Calculated properties

When the aqueous complex-formation reaction Cu(H2O)4⁺ + C3H6NO2⁻ = Cu(C3H6NO2)(H2O)⁰ + 3 H2O (ligand, in any protonation state: β-alaninate) is calculated with LC-ωPBE-D3(BJ)/SMD//B3LYP-D4 with no outer waters (remark: the same calculation in ωB97M-V/SMD missed its lab check; the method's mean absolute error on like measurements is 8.8 log units), the common logarithm of the equilibrium binding constant at 25 °C is 13.6.